Simulation summary

The (100) surface of HfCoSi (hafnium cobalt silicide) (I4/mmm, tetragonal) (7.4 Å thick film) was studied in mBEEF, where its vacuum work function equals 4.27 eV.

The (010) surface of Ba<sub>2</sub>CaTaO<sub>6</sub> (barium calcium tantalum oxide) (C2/m, monoclinic) (11.9 Å thick film) was studied in PBEsol, where its vacuum work function equals 5.58 eV.

Within PBEsol, the intermetallic MgZrZn<sub>2</sub>(110) surface (Fm-3m, cubic) (11.5 Å thick film) is found to have a vacuum work function of 4.36 eV.

The (100) surface of PtAu (Cmmm) (5.6 Å film) was studied in r2SCAN, where its vacuum work function equals 5.09 eV.

Within r2SCAN+rVV10, the (110) surface of MgSc2Pd3 (P4/mmm) (9.3 Å film) is found to have a vacuum work function of 3.88 eV.

the intermetallic ZrAgAl(10-10) surface (P-62m, hexagonal) (11.7 Å thick film) was studied in optPBE-vdW, where its vacuum work function equals 3.90 eV.

The (100) surface of SrCuMnGe2 (I-4m2) (6.3 Å film) was studied in r2SCAN, where its vacuum work function equals 3.61 eV.

the intermetallic RhInBi(110) surface (F-43m, cubic) (6.8 Å thick film) was studied in HSE06, where its vacuum work function equals 4.32 eV.

Within HSE06, the (001) surface of La4RuAu (C2/c) (12.2 Å film) is found to have a vacuum work function of 2.57 eV.

The (100) surface of RbAgInCl<sub>6</sub> (rubidium silver indium chloride) (C2, monoclinic) (3.5 Å thick film) was studied in r2SCAN+D3(BJ)-ATM, where its vacuum work function equals 6.38 eV.

The (001) surface of TiWSi (titanium tungsten silicide) (Pnma, orthorhombic) (8.0 Å thick film) was studied in LDA, where its vacuum work function equals 4.44 eV.

Within rMS-RPBEl, the intermetallic Pt<sub>5</sub>Ni(010) surface (Cmmm, orthorhombic) (17.4 Å thick film) is found to have a vacuum work function of 5.50 eV.

Within r2SCAN+rVV10, the (100) surface of Ni<sub>2</sub>HfGe<sub>2</sub> (nickel hafnium germanide) (I4/mmm, tetragonal) (3.8 Å thick film) is found to have a vacuum work function of 4.55 eV.

the intermetallic RhPd<sub>5</sub>(101) surface (P4/mmm, tetragonal) (10.6 Å thick film) was studied in MS-B86bl, where its vacuum work function equals 4.61 eV.

Within r2SCAN+SOC, the intermetallic Hf<sub>2</sub>In<sub>5</sub>(100) surface (P4/mbm, tetragonal) (15.3 Å thick film) is found to have a vacuum work function of 3.85 eV.

the intermetallic VNi<sub>5</sub>(100) surface (Cmmm, orthorhombic) (7.0 Å thick film) was studied in HSE06, where its vacuum work function equals 4.73 eV.